DFT results

At the HSE06 level, Ta$_3$Mg in P4/mmm, no. 123 shows a computed band gap of 0.00 eV.
At the LDA level, Ti$_3$WRu$_2$ in P4/mmm, no. 123 shows a computed band gap of 0.00 eV.